Simulation summary

Crystal & Space group & Theory & ρ_calc [g/cc] & Decomposition energy ΔE_d (compound minus competing phases) [meV per atom] & Atomisation energy per atom [eV atom⁻¹] \\
\hline
SrBi2NiSe5 & P2_1/c & DFT-r2SCAN & 6.71 & 65 & 3.41 \\